DD-PBE0 predicts that a peroxo defect of charge +2 arising from hole self-trapping in noncrystalline In-Zn oxide (In:Zn molar ratio 1:5) (remark: a learned potential made the glass; not checked against measurements, and a related check on crystals missed) has a std. dev. of the (+2/0) CTL over VBM sites of 0.20 eV and a standard deviation over sites at the valence band maximum of the transition level ε(+2/0) relative to the VBM of 0.15 eV.